When 2H-phase WSe₂ (P63/mmc) with 6.25% substitution of Cl for Se (dopant density 2.0×10²¹ cm⁻³) (ordered uncharged dopants in a bulk layered crystal, r2SCAN+rVV10-optimized lattice of the undoped material, spin-orbit effects ignored) is calculated with HSE06 on r2SCAN+rVV10 geometries (remark: not checked against measurements; the sampled k-points may miss some valleys), the penetration of the Fermi level into the conduction band of the impurity-free host with as many electrons in a uniform positive background is 0.314 eV.
When GaSb (F-43m) at a substitutional Si doping level of 2.7×10²⁰ cm⁻³ (Ga-site dopant fraction x = 1.56%) (periodic impurity array (q = 0), undoped r2SCAN+rVV10 latt. params., w/o SOC) is calculated with LAK on r2SCAN geometries (remark: not checked against measurements), the height of the Fermi level above the conduction band bottom for rigid-band doping of the pure crystal to the same free-electron density is 0.349 eV and the density of states at E_F with the host bands unperturbed and E_F shifted to give the same electron concentration is 2e+21 per eV per cm³.
We ran DFT-r2SCAN on orthorhombic MgZnO₂ (Pmc2₁) doped with Ga at 3.12% of the Mg sites, i.e. 6.6×10²⁰ Ga per cm³ (ordered alloy, neutral dopants in a periodic supercell, undoped r2SCAN lattice parameters, without SOC) (remark: not checked against measurements) and found that its height of the Fermi level above the conduction band bottom for rigid-band doping of the pure crystal to the same free-electron density is 0.752 eV and its density of states at E_F with the host bands unperturbed and E_F shifted to give the same electron concentration is 1.6e+21 per eV per cm³.
When wz-CdSe (P6_3mc) with In substituting on 6.25% of the Cd sites, 1.1×10²¹ cm⁻³ (periodic impurity array (q = 0), undoped r2SCAN+rVV10 latt. params., w/o SOC) is calculated with LAK on r2SCAN geometries (remark: not checked against measurements), the penetration of the Fermi level into the conduction band of the impurity-free host with as many electrons in a uniform positive background is 1.422 eV.
When Re-substituted β-Ga₂O₃ (C2/m, Re on Ga sites, Re/(Re+Ga) = 4.17 at.%, 1.6×10²¹ cm⁻³) (periodic neutral impurity centers of C_1h symmetry, 6 O in the first coordination shell, pristine r2SCAN lattice vectors, non-SOC calculation) is calculated with DFT-r2SCAN (remark: not checked against measurements; dopant states pin the Fermi level, so the carrier count is an estimate), the E_F − E_C is 0.587 eV.
We ran LAK on r2SCAN geometries on AlAs (F-43m) at a substitutional Si doping level of 6.8×10²⁰ cm⁻³ (Al-site dopant fraction x = 3.12%) (non-SOC calculation, ordered array of neutral impurities, host at its undoped r2SCAN lattice constants) (remark: not checked against measurements) and found that its penetration of the Fermi level into the conduction band of the impurity-free host with as many electrons in a uniform positive background is 0.300 eV.
We ran DFT-r2SCAN on anatase-phase TiO₂ (space group I41/amd) with 1.56% of the O atoms replaced by Cl (9.1×10²⁰ cm⁻³) (neutral dopant superlattice, lattice fixed at the undoped r2SCAN value, C_s site, without SOC) (remark: not checked against measurements; another form is close in energy, and other methods may prefer it) and found that its penetration of the Fermi level into the conduction band of the impurity-free host with as many electrons in a uniform positive background is 0.317 eV.
When InGaZnO₄ in the R3m structure with 25% B occupancy of the Zn positions (dopant density 3.1×10²¹ cm⁻³) (periodically doped crystal, Ga and Zn segregated by layer, neutral dopants in a C_s configuration, cell held at the pristine r2SCAN size and shape, no spin-orbit interaction) is calculated with TASK on r2SCAN geometries (remark: not checked against measurements; the host is distorted throughout the cell; another form is close in energy, and other methods may prefer it), the penetration of the Fermi level into the conduction band of the impurity-free host with as many electrons in a uniform positive background is 1.933 eV.
We ran LAK on r2SCAN geometries on rutile GeO2 (P42/mnm) with Cl on 2.08% of the O sites (1.5×10²¹ cm⁻³) (periodic array of neutral dopants, at the undoped r2SCAN lattice, no spin-orbit coupling) (remark: not checked against measurements) and found that its penetration of the Fermi level into the conduction band of the impurity-free host with as many electrons in a uniform positive background is 1.265 eV.
We ran LAK on r2SCAN geometries on Ge_B-doped cubic BN (F-43m) at 1.56% B-site occupancy (1.3×10^21 cm^-3) (non-SOC calculation, ordered array of neutral impurities, host at its undoped r2SCAN lattice constants) (remark: not checked against measurements) and found that its E_F − E_C is 0.461 eV.
When In₂O₃ (Ia-3) doped with cerium to 9.5×10²⁰ cm⁻³ (3.12% of the indium sites) (r2SCAN cell dimensions of the dopant-free crystal, periodic neutral dopants on 6-coordinate sites with O ligands, local point group 2, spin-orbit effects excluded) is calculated with DFT-r2SCAN (remark: not checked against measurements; another form is close in energy, and other methods may prefer it; dopant states pin the Fermi level, so the carrier count is an estimate), the height of the Fermi level above the conduction band bottom for rigid-band doping of the pure crystal to the same free-electron density is 0.798 eV and the density of states at E_F with the host bands unperturbed and E_F shifted to give the same electron concentration is 1e+21 per eV per cm³.
When AlSb (F-43m) with Te on 1.56% of the Sb sites (2.7×10²⁰ cm⁻³) (periodic array of neutral dopants, at the undoped r2SCAN+rVV10 lattice, no spin-orbit coupling) is calculated with TASK on r2SCAN geometries (remark: not checked against measurements), the height of the Fermi level above the conduction band bottom for rigid-band doping of the pure crystal to the same free-electron density is 0.115 eV and the density of states at E_F with the host bands unperturbed and E_F shifted to give the same electron concentration is 3.3e+21 per eV per cm³.
We ran TASK on r2SCAN geometries on Zn₂SnO₄ (P₄₁₂₂) with 12.5% of the Sn sites occupied by Sb (1.5×10²¹ cm⁻³) (non-SOC calculation, ordered array of neutral impurities, host at its undoped r2SCAN lattice constants) (remark: not checked against measurements) and found that its penetration of the Fermi level into the conduction band of the impurity-free host with as many electrons in a uniform positive background is 1.301 eV.
When rutile-phase GeO₂ (space group P42/mnm) with 6.25% of the Ge atoms replaced by Sb (2.2×10²¹ cm⁻³) (non-SOC calculation, ordered array of neutral impurities, host at its undoped r2SCAN lattice constants) is calculated with LAK on r2SCAN geometries (remark: not checked against measurements), the E_F − E_C is 1.471 eV.
We ran HSE06 on r2SCAN geometries on diamond (space group Fd-3m) doped with 3.12 at.% substitutional arsenic on carbon sites (5.5×10²¹ atoms/cm³) (non-SOC calculation, ordered array of neutral impurities, host at its undoped r2SCAN lattice constants) (remark: not checked against measurements) and found that its height of the Fermi level above the conduction band bottom for rigid-band doping of the pure crystal to the same free-electron density is 0.654 eV and its density of states at E_F with the host bands unperturbed and E_F shifted to give the same electron concentration is 1.5e+22 per eV per cm³.
When InGaZnO₄ (space group R3m) with 6.25% B substitution on the Zn sublattice (7.7×10²⁰ cm⁻³) (periodically doped crystal, Ga and Zn segregated by layer, neutral dopants in a C_s configuration, cell held at the pristine r2SCAN size and shape, no spin-orbit interaction) is calculated with LAK on r2SCAN geometries (remark: not checked against measurements; another form is close in energy, and other methods may prefer it), the height of the Fermi level above the conduction band bottom for rigid-band doping of the pure crystal to the same free-electron density is 0.971 eV and the density of states at E_F with the host bands unperturbed and E_F shifted to give the same electron concentration is 1.5e+21 per eV per cm³.
When InGaZnO4 (R3m) with Ta on 4% of the In sites (4.9×10²⁰ cm⁻³) (crystal with Ga and Zn in separate layers, periodic array of neutral dopants, at the undoped r2SCAN lattice, no spin-orbit coupling) is calculated with DFT-r2SCAN (remark: not checked against measurements), the penetration of the Fermi level into the conduction band of the impurity-free host with as many electrons in a uniform positive background is 1.140 eV.
When Nb_Ti-doped cubic SrTiO₃ (Pm-3m) at 3.7% Ti-site occupancy (6.2×10^20 cm^-3) (non-SOC calculation, ordered array of neutral impurities, host at its undoped r2SCAN lattice constants) is calculated with DFT-r2SCAN (remark: not checked against measurements; forms that distort the whole host were lower), the height of the Fermi level above the conduction band bottom for rigid-band doping of the pure crystal to the same free-electron density is 0.112 eV and the density of states at E_F with the host bands unperturbed and E_F shifted to give the same electron concentration is 9.3e+21 per eV per cm³.
We ran LAK on r2SCAN geometries on F-doped Zn₂SnO₄ (P₄₁₂₂) with 1.56% of the O sites substituted (7.7×10²⁰ cm⁻³) (periodic array of neutral dopants, site beside 3 Zn and 1 Sn, at the undoped r2SCAN lattice, site symmetry 1, no SOC) (remark: not checked against measurements; another form is close in energy, and other methods may prefer it) and found that its height of the Fermi level above the conduction band bottom for rigid-band doping of the pure crystal to the same free-electron density is 0.945 eV and its density of states at E_F with the host bands unperturbed and E_F shifted to give the same electron concentration is 1.5e+21 per eV per cm³.
When ZnSe (F-43m) at a substitutional Cl doping level of 6.9×10²⁰ cm⁻³ (Se-site dopant fraction x = 3.12%) (non-SOC calculation, ordered array of neutral impurities, host at its undoped r2SCAN lattice constants) is calculated with LAK on r2SCAN geometries (remark: not checked against measurements; the sampled k-points may miss some valleys), the E_F − E_C is 1.023 eV.
We ran TASK on r2SCAN geometries on α-Ga₂O₃:F (R-3c) with 1.04% of O replaced by F (6.5 × 10^20 cm^-3) (non-SOC calculation, ordered array of neutral impurities, host at its undoped r2SCAN lattice constants) (remark: not checked against measurements) and found that its height of the Fermi level above the conduction band bottom for rigid-band doping of the pure crystal to the same free-electron density is 0.822 eV and its density of states at E_F with the host bands unperturbed and E_F shifted to give the same electron concentration is 1.4e+21 per eV per cm³.
When Zn2SnO4 (P4122) with In on 6.25% of the Zn sites (1.5×10²¹ cm⁻³) (periodic array of neutral dopants, site beside 6 O, at the undoped r2SCAN lattice, site symmetry 2, no spin-orbit coupling) is calculated with LAK on r2SCAN geometries (remark: not checked against measurements; another form is close in energy, and other methods may prefer it), the penetration of the Fermi level into the conduction band of the impurity-free host with as many electrons in a uniform positive background is 1.366 eV.
When InAlP2 (P-4m2) with Se on 6.25% of the P sites (1.4×10²¹ cm⁻³) (ordered alloy, periodic array of neutral dopants, at the undoped r2SCAN lattice, no spin-orbit coupling) is calculated with DFT-r2SCAN (remark: not checked against measurements; the sampled k-points may miss some valleys), the E_F − E_C is 0.374 eV.
When ZnO (P63mc) with Ti on 6.25% of the Zn sites (2.6×10²¹ cm⁻³) (periodic array of neutral dopants, at the undoped r2SCAN lattice, site symmetry m, no spin-orbit coupling) is calculated with DFT-r2SCAN (remark: not checked against measurements; another form is close in energy, and other methods may prefer it), the penetration of the Fermi level into the conduction band of the impurity-free host with as many electrons in a uniform positive background is 1.785 eV.
When In₂O₃ (Ia-3) doped with phosphorus to 9.5×10²⁰ cm⁻³ (3.12% of the indium sites) (r2SCAN cell dimensions of the dopant-free crystal, periodic neutral dopants on 6-coordinate sites with O ligands, local point group 2, spin-orbit effects excluded) is calculated with DFT-r2SCAN (remark: not checked against measurements), the E_F − E_C is 1.663 eV.
We ran DFT-r2SCAN on InGaZnO4 (R3m) with Ti on 4% of the Zn sites (4.9×10²⁰ cm⁻³) (crystal with Ga and Zn in separate layers, periodic array of neutral dopants, at the undoped r2SCAN lattice, no spin-orbit coupling) (remark: not checked against measurements) and found that its E_F − E_C is 1.109 eV.
We ran HSE06 on r2SCAN geometries on wurtzite CdS, space group P6₃mc (No. 186), doped with Br at 2.78% of the S sites (5.5×10^20 cm^-3) (periodic impurity array (q = 0), undoped r2SCAN+rVV10 latt. params., w/o SOC) (remark: not checked against measurements) and found that its penetration of the Fermi level into the conduction band of the impurity-free host with as many electrons in a uniform positive background is 0.972 eV.
When InSb (F-43m) at a substitutional Te doping level of 2.3×10²⁰ cm⁻³ (Sb-site dopant fraction x = 1.56%) (periodic impurity array (q = 0), undoped r2SCAN+rVV10 latt. params., w/o SOC) is calculated with LAK on r2SCAN geometries (remark: not checked against measurements; the sampled k-points may miss some valleys), the E_F − E_C is 0.766 eV.
When Sn_B-doped cubic BN (F-43m) at 3.12% B-site occupancy (2.7×10^21 cm^-3) (non-SOC calculation, ordered array of neutral impurities, host at its undoped r2SCAN lattice constants) is calculated with DFT-r2SCAN (remark: not checked against measurements), the penetration of the Fermi level into the conduction band of the impurity-free host with as many electrons in a uniform positive background is 0.743 eV.
We ran LAK on r2SCAN geometries on W_Ti-doped cubic SrTiO₃ (Pm-3m) at 6.25% Ti-site occupancy (1.0×10^21 cm^-3) (non-SOC calculation, ordered array of neutral impurities, host at its undoped r2SCAN lattice constants) (remark: not checked against measurements) and found that its height of the Fermi level above the conduction band bottom for rigid-band doping of the pure crystal to the same free-electron density is 0.214 eV and its density of states at E_F with the host bands unperturbed and E_F shifted to give the same electron concentration is 1.7e+22 per eV per cm³.
When orthorhombic MgZnO₂ (Pmc2₁) doped with W at 3.12% of the Mg sites, i.e. 6.6×10²⁰ W per cm³ (ordered alloy, neutral dopants (periodic supercell), pristine r2SCAN lattice, site symmetry C_s, spin-orbit coupling excluded) is calculated with TASK on r2SCAN geometries (remark: not checked against measurements; another form is close in energy, and other methods may prefer it), the E_F − E_C is 0.607 eV.
When InSb (F-43m) at a substitutional Sn doping level of 4.5×10²⁰ cm⁻³ (In-site dopant fraction x = 3.12%) (periodic impurity array (q = 0), undoped r2SCAN+rVV10 latt. params., w/o SOC) is calculated with DFT-r2SCAN (remark: not checked against measurements; the sampled k-points may miss some valleys), the penetration of the Fermi level into the conduction band of the impurity-free host with as many electrons in a uniform positive background is 0.938 eV.